Task: estimate the DFT (r2SCAN) result for Al and Ni on each other's sites in beta-AlNi (charge: 0).
Answer: energy required to interchange two atoms on nearby lattice sites 2.38 eV

Task: estimate the DFT (r2SCAN) result for Sb and Ta on each other's sites in A15 Ta₃Sb (charge: 0).
Answer: energy required to interchange two atoms on nearby lattice sites 2.27 eV

Q: What does r2SCAN+rVV10 give for U and Zr on each other's sites in ZrU₃Sb₅ [P6₃/mcm] (charge: 0)?
A: The energy required to interchange two atoms on nearby lattice sites is 1.57 eV.

Task: estimate the DFT (r2SCAN) result for La and Si on each other's sites in La₄Si₇ [C2/m] (charge: 0) (remark: ends as another defect, in which an exchanged atom lies far from the site that it was given).
Answer: energy required to interchange two atoms on nearby lattice sites 4.58 eV

Task: estimate the DFT (r2SCAN) result for B and Si on each other's sites in Fe5Si2B [I4/mcm] (charge: 0).
Answer: energy required to interchange two atoms on nearby lattice sites 0.61 eV

Task: estimate the DFT (r2SCAN) result for Ca and Sn on each other's sites in antiperovskite Ca3SnO [Pm-3m] (charge: 0) (remark: ends as another defect, in which an exchanged atom lies far from the site that it was given).
Answer: energy required to interchange two atoms on nearby lattice sites 7.28 eV

Q: What does r2SCAN+U give for Ba and Ni on each other's sites in NiBa₃O₄ [R3̄] (charge: 0) (remark: ends as another defect, in which an exchanged atom lies far from the site that it was given)?
A: The energy required to interchange two atoms on nearby lattice sites is 2.64 eV.

Task: estimate the DFT (r2SCAN) result for Al and Gd on each other's sites in AlGd₃C [Pm3̄m] (charge: 0) (remark: ends as another defect, in which an exchanged atom lies far from the site that it was given).
Answer: energy required to interchange two atoms on nearby lattice sites 3.16 eV

Task: estimate the DFT (r2SCAN) result for Y and Zn on each other's sites in ZnY₂S₄ [Pnma] (charge: 0) (remark: ends as another defect, in which an exchanged atom lies far from the site that it was given).
Answer: energy required to interchange two atoms on nearby lattice sites 1.73 eV

Q: What does DFT (r2SCAN) give for Ca and Sn on each other's sites in Sn₂IrCa [Cmcm] (charge: 0)?
A: The energy required to interchange two atoms on nearby lattice sites is 2.18 eV.

Q: What does DFT (r2SCAN) give for Al and B on each other's sites in SrAl₂O₇B₂ [R3̄c] (charge: 0) (remark: ends as another defect, in which an exchanged atom lies far from the site that it was given)?
A: The energy required to interchange two atoms on nearby lattice sites is 2.09 eV.

Q: What does r2SCAN+U give for Ni and V on each other's sites in triclinic V₂NiO₆ (charge: 0)?
A: The energy required to interchange two atoms on nearby lattice sites is 1.62 eV.